LDA predicts that C2 In1 S1 Sc4 (space group P-6m2) has a density of states within about 0.2 eV of the Fermi energy of 0.398 states/eV per atom. r2SCAN predicts that a (100)-oriented film of Al4 Co1 Ru3 (slab thickness ca. 8 Å, Miller indices {110} in the underlying cubic lattice, Cu substitution at the outermost Al positions) (remark: doubtful) has a vacuum work function of 4.75 eV. TPSS gives B substituting for C (site 3 of 4) in TaSi3C4 (space group P3m1) (1 in 16) (remark: doubtful: it includes the strain energy of another functional's geometry) a substitution energy E_sub of 1.05 eV. MGGAC predicts that a neutral native Se interstitial (Se_i) in S7 Se1 Sn3 Ti1 (space group R3m) (24-atom supercell) (remark: doubtful: the moment doesn't fit the electron count, so bands are partly filled on this k-mesh) has a total spin moment ms of the cell of 1.082 Bohr magnetons and a maximum local spin moment of 0.453 Bohr magnetons. HSEsol predicts that a Sn-on-Ir substitution (Sn_Ir) in Ba2 Ir1 O4 (space group I4/mmm) (1/5 substitution) has a density of states within about 0.4 eV of the Fermi energy of 0.179 states/eV per atom. GFN1-xTB (tight binding) predicts that Rh25 Zr2 (space group Immm) (closely spaced dopants) has an E(pair) − E(isolated defects) of 0.862 eV. HSE06 gives a B-on-C substitution (B_C) in C1 Co3 Ga1 (space group Pm-3m) (1/7 substitution) a density of states within about 0.4 eV of the Fermi energy of 0.363 states/eV per atom. LDA+SOC predicts that CrCo2Ge (space group Fm-3m) has a magnetic moment per atom of 1.00 μ_B/atom. r2SCAN+D3(BJ) gives a Sb-on-Se substitution (Sb_Se) (site 4 of 7) in Hf1 S1 Se7 Sn3 (space group P3m1) (1/21 substitution) a substitution energy E_sub of 1.88 eV. r2SCAN+D3(BJ)-ATM predicts that a neutral vacant Li site (Va_Li) (site 1 of 3) in Li5 Nb1 O5 (space group C2/c) (44-atom cell, chemical potentials of the pure elements) has a formation enthalpy of 4.97 eV. r2SCAN-L predicts that Ta2MoCo9 (space group P4/mmm) has a density of states within about 0.4 eV of the Fermi energy of 0.880 states/eV per atom. PBEsol predicts that an Al2 Ni3 Zn1(110) slab (space group P4/mmm) (4.1 Å thick) has a vacuum work function of 4.69 eV. HSE06 predicts that Fe1 O1 Se1 (space group P21/c) has a calculated Eg^dir of 2.478 eV. HSE06 gives Cl substituting for Se in RbFeSe2 (space group C2/c) (1 in 16) a calculated width of the largest electronic gap close to EF of 2.101 eV, a calculated energy of the lowest unoccupied state relative to the highest occupied state of 2.101 eV, a total spin moment ms of the cell of 1 Bohr magnetons and a maximum local spin moment of 3.780 Bohr magnetons. r2SCAN+D3(BJ) predicts that an ultrathin sheet of Hf1 Se4 Sn1 (space group P21/m) (thickness 1 layer) has a cleavage energy Ecl of 0.30 J m⁻². GAM predicts that neutral Au on the Y site (Au_Y) in Al1 Au6 Y1 (space group C2/m) (32-atom supercell) has a density of states within about 0.4 eV of the Fermi energy of 0.322 states/eV per atom.